{"compound": "YSc4N5", "space_group": "C2/m", "system": "Ti substituting for Sc (site 2 of 2), 1 in 12", "method": "DFT (PBEsol)", "calculated energy of the lowest unoccupied state relative to the highest occupied state [eV]": 0.000}
{"compound": "Bi2Sb2SeTe5", "space_group": "C2/m, #12", "system": "sheet, 2 layers thick", "method": "r2SCAN+rVV10", "ionization potential [eV]": 5.02}
{"compound": "MnB2", "space_group": "P6/mmm, #191", "system": "V_B[0], 24-atom supercell, Mn-rich conditions", "method": "SevenNet-0 (machine-learned potential)", "remark": "not the ground state", "E_f [eV]": -0.37}
{"compound": "GaAl4P5", "space_group": "R3m, #160", "system": "(11-20) face, 5.8 Å slab", "method": "hybrid DFT (HSE06)", "ionization potential [eV]": 6.06}
{"compound": "CdZnS2", "space_group": "R3m", "system": "neutral S vacancy (next to 3 Cd and 1 Zn), 28-atom cell, from the pure elements", "method": "DFT (PBEsol)", "E_f [eV]": 1.92}
{"compound": "bcc Nb", "system": "(0 0 1) face, 19.6 Å slab", "method": "EAM (force field)", "surface energy σ [J/m²]": 2.36, "measured": "Nb (Im-3m): mean surface energy 2.1 J/m² (high temperature, printed temperature unit doubtful)"}
{"compound": "Li2Sr", "space_group": "Fd-3m, #227", "system": "La_Sr, 1 out of 16", "method": "DFT (PBEsol)", "length of lattice vector a [Å]": 9.045, "mean distance between the dopant and its 16 nearest neighbours [Å]": 3.717, "volumetric strain based on volume per atom [%]": -1.801}
{"compound": "TiVC2", "space_group": "R-3m, #166", "system": "(11-20) face, 9.0 Å slab", "method": "DFT (PBE)", "vacuum work function [eV]": 4.02}
{"compound": "ScTiFe2O6", "space_group": "R3, #146", "method": "MACE-MPA-0 (machine-learned potential)", "remark": "not the ground state", "volume [Å^3/atom]": 11.3}
{"compound": "Sc3GaN4", "space_group": "C2/m, #12", "method": "DFT (PBEsol)", "remark": "doubtful: it relaxed to a cell whose proportions differ from the given one's by over 8%", "calculated energy gap [eV]": 0.48}
{"compound": "HfVO4", "system": "(010) film, film thickness ca. 13 Å, Miller indices {110} referred to the underlying tetragonal lattice", "method": "DFT (PBEsol)", "vacuum work function [eV]": 5.05}
{"compound": "PbCaTa2O6", "space_group": "I-42m, #121", "method": "DFT (PBE)", "electronic DOS in a window of about ±0.4 eV centered on the Fermi energy [states/eV per atom]": 0.343}